* Mg2CdZnTe2Se2 (space group Pmm2): PBEsol incompressibility 45 GPa
* intermetallic Cr2MoIr6Zn3 (space group Cmmm): MACE-MPA-0 (machine-learned potential) incompressibility 254 GPa
* intermetallic W6RhNi (space group Pm-3): MACE-MPA-0 (machine-learned potential) incompressibility 286 GPa
* barium bismuth selenide BaBiSe3 (space group Imma): HSE06 incompressibility 44 GPa
* BeCN2 (space group I-4m2): PBEsol incompressibility 124 GPa
* CaPd2GeSi (space group I4mm): MACE-MPA-0 (machine-learned potential) incompressibility 88 GPa
* intermetallic Y3Ir2Cu (space group P4/mmm): MACE-MPA-0 (machine-learned potential) incompressibility 101 GPa
* strontium zinc oxide Sr5ZnO6 (space group C2/m): rigid-ion Morse (force field) incompressibility 75 GPa